Nb6Mo6Pb2SiGe in R3, rhombohedral / r2SCAN / E_f -0.09 eV atom⁻¹
Ti3WAl2C2 in P3m1, trigonal / PBEsol / E_f -0.65 eV atom⁻¹